crystal, space group, theory, remark, result
monoclinic WYSr₂O₆, #12, r2SCAN+U, has imaginary modes, most negative vibrational frequency of the lattice -56 cm^-1; maximum phonon frequency 808 cm^-1
orthorhombic SbPO₄ (antimony(III) phosphate), #63, r²SCAN, has imaginary modes, most negative vibrational frequency of the lattice -70 cm^-1; maximum phonon frequency 1199 cm^-1; zone-center wavenumber ν_LO of the highest longitudinal mode 1199 cm^-1
monoclinic Cu₃Se₂O₆Cl₂, #12, r2SCAN+rVV10, has imaginary modes, most negative vibrational frequency of the lattice -40 cm^-1; maximum phonon frequency 853 cm^-1
monoclinic MnSb₄Se₇, #12, r2SCAN+rVV10, has imaginary modes, most negative vibrational frequency of the lattice -37 cm^-1; maximum phonon frequency 233 cm^-1; zone-center wavenumber ν_LO of the highest longitudinal mode 233 cm^-1
K2P2S6, Immm, r2SCAN+rVV10, has imaginary modes, most negative vibrational frequency of the lattice -15 cm^-1; maximum phonon frequency 698 cm^-1; zone-center wavenumber ν_LO of the highest longitudinal mode 698 cm^-1
rhombohedral SrFeSnP₃O₁₂, #148, r2SCAN+U, has imaginary modes, most negative vibrational frequency of the lattice -37 cm^-1; maximum phonon frequency 1237 cm^-1; zone-center wavenumber ν_LO of the highest longitudinal mode 1237 cm^-1
trigonal PtBiTeO₆, #163, r²SCAN, has imaginary modes, most negative vibrational frequency of the lattice -273 cm^-1
orthorhombic AgF₂ (silver difluoride), #64, r²SCAN, has imaginary modes, most negative vibrational frequency of the lattice -29 cm^-1; maximum phonon frequency 513 cm^-1; zone-center wavenumber ν_LO of the highest longitudinal mode 513 cm^-1
monoclinic IrNd₃O₇, #6, r²SCAN, has imaginary modes, most negative vibrational frequency of the lattice -57 cm^-1
tetragonal TiSr₃O₅, #140, r²SCAN, has imaginary modes, most negative vibrational frequency of the lattice -131 cm^-1; maximum phonon frequency 848 cm^-1; zone-center wavenumber ν_LO of the highest longitudinal mode 847 cm^-1
RbMgAuTe2, Cmme, r2SCAN+rVV10, has imaginary modes, most negative vibrational frequency of the lattice -11 cm^-1; maximum phonon frequency 300 cm^-1
tetragonal CuBi₂AgO₂Se₂, #115, r²SCAN, has imaginary modes, most negative vibrational frequency of the lattice -46 cm^-1; maximum phonon frequency 492 cm^-1; zone-center wavenumber ν_LO of the highest longitudinal mode 491 cm^-1